First-principles data

Formula	Space group	System	Method	Remark	Result
Sn2Ge6Se6TeS	Imm2, No. 44	-	DFT (PBEsol)	doubtful	harmonic mean of the directional hole effective masses 0.294 m_0
Mo2CoNi2Si4	P-3m1	(10-10) surface, 6.5 Å film	HSE06 hybrid DFT	-	calculated E_g 0.00 eV
Ni2CuIn	I-4m2, No. 119	-	r2SCAN meta-GGA	-	lattice parameter along the a axis 3.760 angstrom; c-axis length 7.324 angstrom
MgSb2P2O10	P1	Ge substituting for P (site 1 of 2), 1 in 6	HSE06 hybrid DFT	-	lattice parameter along the a axis 5.494 angstrom; unit cell dimension b 5.486 angstrom; c-axis length 7.676 angstrom; average distance from the dopant site to its 4 nearest neighbors 1.753 angstrom; ΔV/V (per-atom volumes) -3.226 %